crystal & symmetry & functional & magnetization M [μB per atom] \\
\hline
trilayer nickelate La-438 & - & LDA & 0.00 \\
Ba$_{10}$LaEu & I4/mmm, tetragonal & r2SCAN & 0.67 \\